Relaxed structures from a DFT study of these cases:
- bis(tert-butylimido)bis(dimethylamido)molybdenum adsorbed on a full inhibitor layer of aniline (bound by aniline → C6H6N* + ½ H2; 2.7 per nm²) on bare W(110)
- the reaction [C6H5N]H* + Mo(NtBu)2(NMe2)2 → [C6H5N]Mo(NtBu)2(NMe2)* + HNMe2 (Mo(NtBu)2(NMe2)2 = bis(tert-butylimido)bis(dimethylamido)molybdenum) at a full inhibitor layer of aniline (bound by aniline → C6H6N* + ½ H2; 2.7 per nm²) on bare W(110)
- the reaction Mo(NtBu)2(NMe2)2 → Mo(NtBu)2(NMe2)* + NMe2* (Mo(NtBu)2(NMe2)2 = bis(tert-butylimido)bis(dimethylamido)molybdenum) at a full inhibitor layer of aniline (bound by aniline → C6H6N* + ½ H2; 2.7 per nm²) on bare W(110)
- the reaction Mo(NtBu)2(NMe2)2 → Mo(NtBu)(NMe2)2* + NtBu* (Mo(NtBu)2(NMe2)2 = bis(tert-butylimido)bis(dimethylamido)molybdenum) at a full inhibitor layer of aniline (bound by aniline → C6H6N* + ½ H2; 2.7 per nm²) on bare W(110)
- bis(tert-butylimido)bis(dimethylamido)molybdenum adsorbed on a full inhibitor layer of aniline (bound by aniline → C6H6N* + ½ H2; 2.7 per nm²), less one molecule per cell, on bare W(110)
- the reaction [C6H5N]H* + Mo(NtBu)2(NMe2)2 → [C6H5N]Mo(NtBu)2(NMe2)* + HNMe2 (Mo(NtBu)2(NMe2)2 = bis(tert-butylimido)bis(dimethylamido)molybdenum) at a full inhibitor layer of aniline (bound by aniline → C6H6N* + ½ H2; 2.7 per nm²), less one molecule per cell, on bare W(110)
- the reaction Mo(NtBu)2(NMe2)2 → Mo(NtBu)2(NMe2)* + NMe2* (Mo(NtBu)2(NMe2)2 = bis(tert-butylimido)bis(dimethylamido)molybdenum) at a full inhibitor layer of aniline (bound by aniline → C6H6N* + ½ H2; 2.7 per nm²), less one molecule per cell, on bare W(110)
- the reaction Mo(NtBu)2(NMe2)2 → Mo(NtBu)(NMe2)2* + NtBu* (Mo(NtBu)2(NMe2)2 = bis(tert-butylimido)bis(dimethylamido)molybdenum) at a full inhibitor layer of aniline (bound by aniline → C6H6N* + ½ H2; 2.7 per nm²), less one molecule per cell, on bare W(110)

They can include metastable forms and reference structures, such as a clean host or a free molecule. Learned potentials proposed many of the starting structures, and made any amorphous part.

A slab (C30H48MoN7W84), relaxed in r2SCAN+rVV10 with the first 42 atoms held:
170
Lattice="12.9382 0 0 -5.9863 11.47 0 0 0 30" pbc="T T F"
W 3.862 0.273 6
W 11.586 0.819 6
W 6.373 1.365 6
W 1.159 1.912 6
W 8.883 2.458 6
W 3.669 3.004 6
W -1.545 3.55 6
W 6.179 4.096 6
W 0.965 4.643 6
W 8.69 5.189 6
W 3.476 5.735 6
W -1.738 6.281 6
W 5.986 6.827 6
W 0.772 7.374 6
W 8.497 7.92 6
W 3.283 8.466 6
W -1.931 9.012 6
W 5.793 9.558 6
W 0.579 10.104 6
W -4.635 10.651 6
W 3.09 11.197 6
W 0 0 8.235
W 7.724 0.546 8.235
W 2.51 1.092 8.235
W 10.235 1.639 8.235
W 5.021 2.185 8.235
W -0.193 2.731 8.235
W 7.531 3.277 8.235
W 2.317 3.823 8.235
W 10.042 4.37 8.235
W 4.828 4.916 8.235
W -0.386 5.462 8.235
W 7.338 6.008 8.235
W 2.124 6.554 8.235
W -3.09 7.101 8.235
W 4.635 7.647 8.235
W -0.579 8.193 8.235
W 7.145 8.739 8.235
W 1.931 9.285 8.235
W -3.283 9.832 8.235
W 4.441 10.378 8.235
W -0.772 10.924 8.235
W 3.872 0.281 10.435
W 3.283 8.442 10.448
W 0.592 10.101 10.433
W 3.113 11.164 10.418
W 11.593 0.841 10.455
W 6.357 1.362 10.461
W 1.152 1.931 10.54
W 8.888 2.455 10.473
W 3.638 3.017 10.48
W -1.535 3.57 10.475
W 6.201 4.081 10.467
W 0.959 4.65 10.53
W 8.688 5.173 10.457
W 3.455 5.741 10.49
W -1.744 6.287 10.479
W 6 6.814 10.458
W 0.745 7.382 10.458
W 8.494 7.918 10.472
W -1.924 9.033 10.468
W 5.809 9.548 10.51
W -4.629 10.663 10.496
W 7.844 0.521 12.592
W 10.257 1.663 12.582
W 5.03 2.168 12.648
W 9.991 4.34 12.618
W 4.848 4.872 12.618
W -3.113 7.16 12.583
W -0.619 8.25 12.634
W -3.286 9.843 12.618
W 4.414 10.403 12.575
W 2.627 1.082 12.683
W -0.167 2.754 12.723
W 7.512 3.26 12.709
W -0.448 5.541 12.725
W 7.364 5.99 12.68
W 2.064 6.544 12.683
W 4.647 7.628 12.713
W 7.102 8.722 12.707
W 1.931 9.238 12.662
W -0.696 10.942 12.698
W 6.801 11.462 12.808
W 2.268 3.92 12.922
N 6.292 2.148 14.365
H 9.824 5.055 14.528
N 2.742 5.612 14.463
C 6.62 0.745 14.552
N 0.984 3.187 14.581
C 4.121 6.013 14.594
C -5.093 10.383 14.615
C -3.753 11.053 14.567
C 1.022 1.775 14.71
C 0.042 9.814 14.729
C 2.433 10.508 14.71
C 8.028 0.451 14.763
C 2.286 1.045 14.786
C 5.078 4.942 14.801
C 5.892 7.723 14.813
C 1.468 9.447 14.842
C -0.397 11.208 14.837
H 10.761 3.492 14.877
C 6.493 5.297 14.875
C 6.908 6.66 14.909
C 4.477 7.39 14.87
C -0.217 1.089 14.976
H 7.893 9.361 14.994
C 6.679 11.146 15.04
N -1.081 5.295 15.137
H -2.207 7.091 15.081
H 3.451 10.301 15.058
H -2.962 10.513 15.101
H 6.08 2.645 15.231
C -2.321 4.533 15.166
H -0.659 9.096 15.152
H 8.648 1.163 15.299
H 11.875 1.672 15.315
H 4.726 4.055 15.315
H 7.171 4.568 15.309
H 2.215 5.783 15.328
H 6.129 8.648 15.325
H 3.087 1.399 15.425
H 7.835 6.895 15.419
H 3.778 8.048 15.369
H 1.718 8.566 15.426
H 4.742 0.001 15.466
H 5.83 10.654 15.498
C -1.425 6.606 15.694
H -0.545 7.24 15.695
H 2.613 2.912 16.124
H 10.141 4.557 16.154
Mo 0.381 4.312 16.32
H -1.806 6.505 16.719
H 9.877 2.311 16.928
N 2.327 3.144 17.072
H 3.659 4.766 17.119
N 1.074 5.777 17.078
H 1.261 1.344 17.34
H 2.869 7.791 17.261
H 0.41 8.425 17.287
H 11.046 1.08 17.434
N -0.694 3.484 17.417
H 4.356 3.229 17.678
C 3.457 3.858 17.678
H 2.975 1.258 17.814
C 2.081 1.892 17.801
C 10.432 1.913 17.78
H 9.818 4.564 18.104
C 1.289 6.653 18.219
C 2.704 7.248 18.191
C 0.297 7.828 18.192
H 3.473 6.483 18.281
H -0.731 7.474 18.259
C 11.311 3.002 18.41
H 9.713 1.536 18.511
H 3.22 4.113 18.709
H 1.812 2.144 18.826
C 10.426 4.153 18.911
H 2.826 7.95 19.02
H 0.496 8.474 19.05
H -0.299 1.528 19.292
H -1.907 4.959 19.326
C 1.067 5.886 19.528
C -0.863 2.408 19.599
H 1.739 5.033 19.61
H 0.044 5.513 19.571
H 9.754 3.788 19.691
H -0.175 3.141 20.022
H 11.367 2.107 20.374
H 1.237 6.543 20.385

A slab (C28H41MoN6W84), relaxed in r2SCAN+rVV10 with the first 42 atoms held:
160
Lattice="12.9382 0 0 -5.9863 11.47 0 0 0 30" pbc="T T F"
W 3.862 0.273 6
W 11.586 0.819 6
W 6.373 1.365 6
W 1.159 1.912 6
W 8.883 2.458 6
W 3.669 3.004 6
W -1.545 3.55 6
W 6.179 4.096 6
W 0.965 4.643 6
W 8.69 5.189 6
W 3.476 5.735 6
W -1.738 6.281 6
W 5.986 6.827 6
W 0.772 7.374 6
W 8.497 7.92 6
W 3.283 8.466 6
W -1.931 9.012 6
W 5.793 9.558 6
W 0.579 10.104 6
W -4.635 10.651 6
W 3.09 11.197 6
W 0 0 8.235
W 7.724 0.546 8.235
W 2.51 1.092 8.235
W 10.235 1.639 8.235
W 5.021 2.185 8.235
W -0.193 2.731 8.235
W 7.531 3.277 8.235
W 2.317 3.823 8.235
W 10.042 4.37 8.235
W 4.828 4.916 8.235
W -0.386 5.462 8.235
W 7.338 6.008 8.235
W 2.124 6.554 8.235
W -3.09 7.101 8.235
W 4.635 7.647 8.235
W -0.579 8.193 8.235
W 7.145 8.739 8.235
W 1.931 9.285 8.235
W -3.283 9.832 8.235
W 4.441 10.378 8.235
W -0.772 10.924 8.235
W 3.284 8.443 10.45
W 0.585 10.098 10.439
W 3.123 11.159 10.415
W 3.861 0.266 10.463
W 11.588 0.846 10.461
W 6.346 1.365 10.453
W 1.146 1.927 10.495
W 8.89 2.457 10.462
W 3.644 3.01 10.476
W -1.548 3.583 10.471
W 6.2 4.082 10.461
W 0.964 4.639 10.512
W 8.684 5.18 10.451
W 3.455 5.745 10.492
W -1.74 6.293 10.479
W 6.001 6.827 10.476
W 0.748 7.368 10.472
W 8.496 7.928 10.493
W -1.921 9.029 10.466
W 5.807 9.543 10.507
W -4.629 10.65 10.48
W 7.835 0.533 12.503
W 2.595 1.111 12.64
W 10.238 1.693 12.628
W 5.056 2.143 12.649
W 9.975 4.345 12.597
W 4.846 4.847 12.615
W -3.104 7.144 12.588
W -0.595 8.24 12.621
W 4.407 10.397 12.57
W 12.875 0.03 12.672
W -0.19 2.8 12.713
W 7.511 3.284 12.709
W 7.369 5.999 12.681
W 2.08 6.545 12.681
W 4.661 7.617 12.742
W 1.934 9.221 12.689
W -3.285 9.829 12.726
W -0.689 10.908 12.734
W 2.288 3.86 12.839
W -0.477 5.507 12.819
W 7.135 8.8 12.796
N 6.416 2.192 14.336
N 1.099 2.652 14.412
N 2.75 5.55 14.41
C 6.819 0.824 14.53
C 8.242 0.548 14.639
C 4.134 5.934 14.566
C 2.645 10.597 14.561
C 1.253 1.255 14.656
C 0.071 0.463 14.846
C 5.051 4.827 14.787
C 6.481 5.117 14.816
C 5.977 7.555 14.793
C -4.523 9.843 14.842
C 0.272 9.905 14.808
C -3.32 10.682 14.843
C -0.174 11.285 14.847
C 2.55 0.685 14.852
H 10.106 4.541 14.897
C 6.956 6.461 14.879
C 4.537 7.301 14.871
C 1.693 9.539 14.853
H 3.69 10.404 14.876
C 7.112 10.508 14.856
N -0.984 5.621 15.044
H -2.967 6.346 14.98
H 8.909 1.271 15.1
H 12.133 0.95 15.248
H 6.149 2.661 15.202
H 7.141 4.368 15.243
H 4.656 3.959 15.304
H 2.253 5.405 15.295
C -2.41 5.463 15.341
H -0.399 9.202 15.283
H 6.276 10.032 15.346
H 3.288 1.288 15.372
H 6.272 8.422 15.361
H -4.438 8.924 15.413
H -2.499 10.266 15.417
H 4.997 0.096 15.508
H 7.857 6.649 15.453
H -1.229 7.636 15.496
H 3.9 7.945 15.469
H 1.993 8.721 15.5
Mo 0.067 3.888 15.63
H 0.466 7.069 15.559
C -0.564 6.814 15.793
H -2.58 5.376 16.424
N -1.09 2.909 16.52
H 10.471 0.593 16.662
N 1.26 4.518 16.777
H 9.349 1.938 16.944
H 3.629 5.972 16.93
H -0.67 6.658 16.875
H 3.676 3.491 17.158
C 10.168 1.362 17.376
H 2.222 6.897 17.493
H -0.141 0.687 17.685
C 11.336 2.286 17.723
C 2.896 6.069 17.729
C 2.105 4.768 17.924
C 3.079 3.592 18.065
H 2.535 2.659 18.221
H 9.973 3.891 18.228
H 9.799 0.865 18.276
C -0.481 1.465 18.371
H 0.37 2.102 18.607
H 3.433 6.318 18.646
C 10.827 3.376 18.673
H 3.752 3.756 18.91
H -1.333 4.11 18.874
H 0.534 5.713 19.084
C 1.258 4.903 19.194
H 12.101 0.993 19.291
H 0.721 3.981 19.406
H 10.503 2.934 19.618
H 1.901 5.129 20.048
